Computed values

1. N at the Σ7 (321)[-111] symmetric tilt grain boundary in fcc Rh, one solute atom per 0.81 nm²: r²SCAN (remark: not checked against measurements; the host has moments that may be an artifact) free-surface segregation energy from an interstitial site in bulk Rh (negative if bound) (solute at its most stable site on either fracture surface) -2.38 eV